DFT results

With optB86b-vdW on r2SCAN geometries, we obtain for Pt migration by the vacancy mechanism in WSi2 (space group I4/mmm) (on W's site, paired with a vacancy of W) (remark: not checked against measurements; may not be converged with the cell's size) a vacancy–solute binding energy, positive for attraction of 0.40 eV.
Calculations on the gas-phase adduct of AlH(CH$_3$)$_2$ with CH$_3$OH preceding protonolysis to Al(CH$_3$O)(CH$_3$)$_2$ and H$_2$ (spin singlet) with ωB97M-V//ωB97X-D3(BJ) (remark: not checked against measurements) yield a ΔH(298 K) relative to separated reactants of -83.2 kJ/mol.